DFT results

ZrCoNiCu [Pmmm] by GGA-PBEsol → DOS near E_F (about ±0.2 eV) 0.255 states/eV per atom, Fermi velocity averaged over the Fermi surface 2.965 10⁵ m/s, VRH shear modulus G 85.62 GPa, Hill-averaged Young's modulus 222.2 GPa, Poisson's ratio (Voigt–Reuss–Hill average) 0.298, longitudinal wave speed c_L in a polycrystal 5.808 km s⁻¹
GeSb [R3m, rhombohedral], at the lattice parameters of SiSb by r2SCAN+rVV10 → calculated E_g 0.00 eV
Ag2S2SnTe [Cmc21, orthorhombic] by GGA-PBEsol → ΔH_f -0.17 eV/atom
BiH3 [Ama2] by LDA (remark: doubtful: it relaxed to a cell whose proportions differ from the given one's by over 8%) → average volume per atom 15.7 Å^3/atom